We ran DFT-HSE06 on CuAlCr2Te6 [R3] and found that its maximum atom-resolved spin moment is 3.259 Bohr magnetons.